HF on Ru(0001)-(1×1)-H with H in fcc hollow sites (0.99 intact molecules per nm²) was studied in r²SCAN+rVV10, where its closest nonbonded contact between adsorbate H and surface Ru equals 2.98 Å and its largest change in F-H bond length on adsorption equals 0.007 Å.